DFT results

With r²SCAN+U, we obtain for NiAuF6 (R-3) a crystal density of 6.12 g/cm3 and an energy above the lowest-energy combination of other phases of 2 meV per atom.
Calculations on B2 Ir1 W2 (Immm) with r2SCAN yield a crystal density of 17.09 g/cm3, a cohesion energy of 7.41 eV per atom and a DOS at EF of 0.36 per eV per atom.
Calculations on Ba2 Ni3 (P-3m1) with PBE yield a crystal density of 5.29 g/cm3, an energy above the lowest-energy combination of other phases of -73 meV per atom, a cohesion energy of 3.68 eV per atom and a DOS at EF of 0.92 per eV per atom.
With r²SCAN+U, we obtain for O7 P2 V1 (P2_1/c) a crystal density of 3.53 g/cm3 and an energy above the lowest-energy combination of other phases of 32 meV per atom.
With vdW-DF-cx, we obtain for CuI (copper monoiodide) (P-3m1) a crystal density of 6.13 g/cm3 and an energy above the lowest-energy combination of other phases of 12 meV per atom. Experimentally, CuI (F-43m) has a density of 5.653 g/cm³ (288 K).
Calculations on sanbornite (barium disilicate) with r2SCAN yield a crystal density of 3.76 g/cm3, an energy above the lowest-energy combination of other phases of -8 meV per atom and a cohesion energy of 6.37 eV per atom. As measured, it has a density of 3.7 g/cm³ (orthorhombic, 298 K).
Calculations on B4 Ca2 Co1 Ru3 (P-4m2) with r2SCAN yield a crystal density of 5.43 g/cm3, a cohesion energy of 5.63 eV per atom and a DOS at EF of 0.33 per eV per atom.
With PBE, we obtain for B2 Co3 Hf1 (R-3m) a crystal density of 10.28 g/cm3, an energy above the lowest-energy combination of other phases of -75 meV per atom, a cohesion energy of 6.26 eV per atom and a DOS at EF of 0.37 per eV per atom.
With r2SCAN, we obtain for P1 Zr2 (Pnma) a crystal density of 6.30 g/cm3, an energy above the lowest-energy combination of other phases of 20 meV per atom, a cohesion energy of 6.10 eV per atom and a DOS at EF of 0.77 per eV per atom.
Calculations on Cs6FeMo2O10 (P1) with r²SCAN+U yield a crystal density of 3.97 g/cm3 and an energy above the lowest-energy combination of other phases of 33 meV per atom.
With r2SCAN, we obtain for Al1 Ba1 Zn1 (Imm2) a crystal density of 4.68 g/cm3, an energy above the lowest-energy combination of other phases of 53 meV per atom, a cohesion energy of 2.59 eV per atom and a DOS at EF of 0.56 per eV per atom.
Calculations on Cu3 K1 O12 V4 (Im-3) with r2SCAN yield a crystal density of 5.41 g/cm3, an energy above the lowest-energy combination of other phases of 77 meV per atom, a cohesion energy of 5.27 eV per atom and a DOS at EF of 0.24 per eV per atom.
Calculations on Cu2 Fe1 Li3 O6 (C2/m) with r²SCAN+U yield a crystal density of 4.74 g/cm3 and an energy above the lowest-energy combination of other phases of 28 meV per atom.
Calculations on Li6 Mg1 Na6 (P6/mmm) with r2SCAN yield a crystal density of 0.91 g/cm3, an energy above the lowest-energy combination of other phases of 100 meV per atom, a cohesion energy of 1.26 eV per atom and a DOS at EF of 0.52 per eV per atom.
With r2SCAN, we obtain for Be2 Ca1 N2 (P-3m1) a crystal density of 3.14 g/cm3, an energy above the lowest-energy combination of other phases of 93 meV per atom and a cohesion energy of 5.03 eV per atom.
Calculations on Al4 Ho3 Pt4 (Immm) with PBE yield a crystal density of 10.95 g/cm3, an energy above the lowest-energy combination of other phases of 7 meV per atom and a DOS at EF of 0.63 per eV per atom.